Formula	Symmetry	System	Theory	Remark	Result
methylated a-SiO2 slab modeling SiOCH, bearing 2.8 Si-CH3 groups and 1.4 OH groups per nm²	-	reaction EtOH → OEt* + H* (by O-H scission, opening one of the surface's Si-O bonds; EtOH = ethanol), 1.45 nm² cell	r²SCAN+rVV10	not checked against measurements; one patch of a glass that a learned potential made; the slab may have a lower form	adsorbed-product state energy with respect to the isolated reactants -0.85 eV
(21-31) twin boundary in hcp ruthenium containing oxygen impurities	-	interstitial, 3.21 solute atoms per nm²	LAK + Landauer transport	the same calculation in r2SCAN missed its lab check on pure metals' clean boundaries; may not be converged	increase in resistance-area product over the clean boundary 0.211 fΩ m²; RA 0.989 fΩ m²; average electron reflection coefficient 60.0 %; areal Landauer conductance 0.6066 ×10¹⁵ S/m²
a-InGaZnO4	-	Zn atom (neighbours O at 1.95, 1.99, 2.04 and 2.09 Å; nearest metal Ga at 2.78 Å; 2.13 Å from the defect) at an O vacancy (charge +2; the missing O was bonded to 1 Ga and 3 Zn; nearest metals Zn at 2.1 Å, Zn at 2.6 Å, Zn at 2.7 Å, Ga at 2.9 Å and In at 3.5 Å)	LAK ΔSCF on r²SCAN geometries	not checked against measurements; a learned potential made the glass; without the cell's charged background, about 0.2 eV higher per unit of positive charge	Zn 2p core-level shift (CLS) from the mean Zn binding energy in the pristine film 0.63 eV
AlH(N(CH3)2)* → AlH* + N(CH3)2* on the Mo(110) surface	-	-	harmonic transition-state theory on r²SCAN+rVV10//rev-vdW-DF2	the same calculation in rev-vdW-DF2 missed its lab check on barriers; the barrier may be far too high, as the path may not begin at the reactant's lowest pose	300 °C reverse rate constant per site at unit coverages, log10(k/s⁻¹) 7.2
monoclinic HfO2	P2_1/c	S_O, charge +3, spin 1/2, on the O site with 3 Hf at a mean 2.08 Å, about C1 symmetry, nucleus: Hf with 6 O at 2.01 to 2.29 Å and 1 S at 2.49 Å, 2.49 Å from the atom with the most spin	r²SCAN on HSE06 geometries	this charge is never the stable one	spin density integrated over the atom's Voronoi cell -0.002 electrons
H-covered 4H-SiC(0001) with bilayer steps	-	reaction CH3(g) + H* → CH4(g) (abstraction by a radical) at a surface C atom at a step's edge, 2.62 nm² cell	HSE06-D3(BJ)//r²SCAN+rVV10	r2SCAN+rVV10 missed its lab check on barriers	activation barrier relative to the adsorbed state 0.45 eV; E_TS relative to separated reactants 0.26 eV; E_b,rev referenced to the adsorbed products 0.70 eV; overall energy barrier including desorption (largest rise from any state to a later one) 0.45 eV
clean (110) surface of tungsten	-	reaction Si(OH)(OtBu)3 → C12H27O4Si* + H* (by C-H scission; Si(OH)(OtBu)3 = tris(tert-butoxy)(hydroxy)silane), 1.13 nm² cell	r²SCAN+rVV10	crowded by its periodic images	d_TS(C–H) of the bond cleaved in the reaction 1.47 Å; lower bound for the imaginary normal-mode frequency of the first-order saddle point 1166 cm^-1
gas-phase protolysis RhCp(CO)2 + HCl → RhCl(CO)2 + CpH	-	-	PBE0-D3(BJ) on a saddle from the learned potential OrbMol-v2	not checked against measurements; DFT didn't confirm this saddle	relative electronic energy ΔE of the singlet TS (separated reactants as zero) 68.9 kJ/mol